Calculations on Li2RhGa (F-43m, no. 216) with optB88-vdW yield a R(589 nm) of 66.23 %, a refractive index at 589 nm of 1.726, a k (589 nm) of 3.607 and a k (193 nm) of 0.987.